Calculated properties

## NaSbN$_2$ [R$\bar{3}$m]
DFT-LDA results
remark: doubtful: it includes the strain energy of another functional's geometry
formation energy: -0.14 eV atom⁻¹

## Sc$_5$InN$_6$ [C2/m], ε$_{biax}$ = +1% in the (001) plane, all other strains zero
GGA-PBE results
average nearest-neighbor distance ⟨d$_{NN}$⟩: 2.256 angstrom
minimum first-shell distance around In: 2.343 angstrom
longest In–neighbour distance in the first coordination sphere: 2.352 angstrom